First-principles data

r2SCAN meta-GGA run on interstitial H near the Si2N2O/Si(001) interface, 1.3 Å into the Si from interface 2, bonded to 2 Si at charge +1, bonded to 1 Si at charge -1 (remark: one site in one model; the same calculation in HSE06 missed its lab check) finished: thermodynamic charge-state transition energy (+1/-1) from the top of the silicon valence band = 0.44 eV
TASK run on an N vacancy with added O near the interface of Si3N4 on Si(001), 2.1 Å into the amorphous Si3N4 from interface 1 (remark: one site in one model; includes a wider rearrangement of the stack; the defect moves or rebonds away from this site; the same calculation in HSE06 missed its lab check) finished: thermodynamic charge-state transition energy (+1/-1) from the top of the silicon valence band = 0.23 eV
TASK run on an O vacancy near the interface of HfO2/SiO2 on Si(001) (model 2), 2.8 Å into the amorphous SiO2 from interface 3, the second interface of SiO2 with HfO2, at a site bonded to 2 Si (remark: one site in one model; a metastable level in HSE06; the carrier is trapped on other atoms nearby; its rebonding leaves an atom further out short of a bond; the defect moves or rebonds away from this site; not converged with the cell's size; the same calculation in HSE06 missed its lab check) finished: thermodynamic charge-state transition energy (+2/+1) from the top of the silicon valence band = 0.48 eV
HISS run on Si vacancy with added 2 H near the interface of Si4O5N2 on Si(001), 3.4 Å into the Si from interface 1 (remark: one site in one model; one charge is only metastable; the same calculation in HSE06 missed its lab check) finished: thermodynamic charge-state transition energy (+2/+1) from the top of the silicon valence band = -0.18 eV, thermodynamic charge-state transition energy (-1/-2) from the top of the silicon valence band = 1.70 eV